DFT results

* Li2AuIn (F-43m): DFT (r2SCAN) smallest principal plasma frequency ħω_p 7.57 eV, solar-weighted absorptance of a planar surface 17 %, −ε_1/ε_2 at 633 nm 4.45, R(633 nm) 90 %, visible light transmission (VLT) at 10 nm film thickness 61 %, absolute reflectance anisotropy between polarizations at 633 nm 0 points